{"compound": "rutile (titania)", "system": "Mo_Ti, charge 0, spin 1, about C2h symmetry, nucleus: O with 2 Ti at 1.89 to 1.95 Å and 1 Mo at 2.05 Å, 2.05 Å from the atom with the most spin, mean of 2 alike", "method": "hybrid DFT (HSE06)", "principal component of A(¹⁷O) with the smallest absolute value [MHz]": -0.44, "¹⁷O principal hyperfine coupling constant (middle by magnitude) [MHz]": -0.56, "¹⁷O HFC principal value A_ii (greatest in magnitude) [MHz]": 6.47, "core-polarization contribution to the ¹⁷O isotropic hyperfine coupling constant [MHz]": 2.06}
{"compound": "amorphous In-Ga oxide (In:Ga = 1:2)", "system": "O atom (bonded to 3 Ga; 3.05 Å from the defect) at an O vacancy (charge 0; the missing O was bonded to 1 In and 2 Ga; nearest metals Ga at 1.2 Å, In at 2.2 Å, Ga at 2.6 Å, Ga at 2.8 Å and Ga at 3.5 Å)", "method": "LAK on r2SCAN geometries", "remark": "such values missed their lab check; a learned potential made the glass", "oxygen-17 quadrupolar coupling C_Q [MHz]": 5.38}
{"compound": "amorphous Zr2Al2O7", "system": "reaction Zr-O + NH3 → Zr-NH2 + H-O of one molecule with one Zr-O bond, at one 2.17 Å bond picked as typical, with the attacked Zr bonded to 7 O, and the leaving O to 1 Al and 2 Zr at angles of 97° and 107° to the bond", "method": "r2SCAN on r2SCAN+rVV10 geometries", "remark": "barely checked against measurements; a learned potential made the glass; other bonds change too; probably about 0.2 eV too low, to judge by coupled cluster on molecules; the search is unsure in glasses with a metal; the attacked bond doesn't fully break", "transition state energy E_TS (referenced to the free gas and pristine glass) [eV]": 3.84}
{"compound": "AlN, layered hexagonal, buckling suppressed by constraint, cation-site dopants Mg (8.33%) and Si (8.33%)", "system": "wz (0001) in-plane lattice, ε_∥ = +2%, 1 SQS, Al40Mg4Si4N48", "method": "r2SCAN+rVV10", "remark": "not checked against measurements", "energy relative to the wz film [meV per formula unit]": 276.0}
{"compound": "cubic ceric oxide", "system": "substitutional Pb on the Ce site", "method": "DD-RSH-CAM", "shortest Pb–O separation, defect charge +4 [angstrom]": 2.12, "Pb off-site displacement, q = +4 [angstrom]": 0.50, "shortest Pb–O separation, defect charge +3 [angstrom]": 2.12, "Pb off-site displacement, q = +3 [angstrom]": 0.45, "shortest Pb–O separation, defect charge +2 [angstrom]": 2.14, "Pb off-site displacement, q = +2 [angstrom]": 0.35}
{"compound": "amorphous multicomponent oxide with In, Ga and Zn cations in a mole ratio of 10:1:1", "system": "In atom (neighbours O at 2.07, 2.12, 2.15 and 2.16 Å; H at 1.89 Å; nearest metal In at 3.30 Å; 1.9 Å from the defect) at an O vacancy holding one H (charge -1; as H on metal; the missing O was bonded to 3 In and 1 Ga; nearest metals In at 1.8 Å, Ga at 1.9 Å, In at 2.4 Å, In at 2.8 Å and In at 3.4 Å)", "method": "r2SCAN ΔSCF", "remark": "not checked against measurements; a learned potential made the glass; it may ionize in a larger cell; metals trap two of the electrons, and in HSE06 such forms are almost never as stable as charge +1; without the cell's charged background, about 0.2 eV higher per unit of positive charge", "In 3d XPS binding energy shift vs. the mean over In atoms in the defect-free film [eV]": -0.20}
{"compound": "oxygen at an interstitial site near the junction of orthorhombic-phase Hf0.5Zr0.5O2(100) and amorphous Al2O3", "system": "0.6 Å into the orthorhombic Hf0.5Zr0.5O2 from interface 1, bonded to 1 Hf + 1 O + 1 Zr at charge 0, bonded to 2 Al + 1 Hf + 1 Zr at charge -2", "method": "hybrid DFT (HSE06)", "remark": "one site in one model", "total spin moment in charge state 0 [μ_B]": 0.00, "minimum bond length at the O atom (O–O bond), charge state 0 [angstrom]": 1.394, "IAO partial charge on O (charge state 0) [e]": -0.35}
{"compound": "hafnium orthosilicate", "space_group": "I4_1/amd", "system": "vanadium on the Hf site, spin-polarized, total moment 1 μB at charge state 0 and 2 μB at charge state -1", "method": "HISS", "remark": "the carrier changes its orbital on the way; such barriers missed their lab check, and real ones can be far lower", "activation barrier for capture of a hole at charge -1, Marcus model [eV]": 0.33}